First-principles data

r²SCAN gives an ordered substitutional alloy with As occupying 1/8 of the Si sites in Si [Fd-3m] (neutral Si7As cell of symmetry P-43m, in tension along [111], other stresses relaxed) (remark: not checked against measurements; earlier instabilities weren't tested) an ideal tensile strength (ITS, first local maximum in true stress) of 14.9 GPa, an ε<sub>eng</sub> at peak tensile stress of 22.5 % and a relative change in theoretical tensile strength σ<sub>th</sub> vs. the pure host of -30.2 %.